* CuHg6 (R-3m): r2SCAN+SOC mean density of states in a window of roughly ±0.2 eV centred on E_F 0.277 states/eV per atom
* hR24-tungsten triboride: PBEsol mean density of states in a window of roughly ±0.2 eV centred on E_F 0.097 states/eV per atom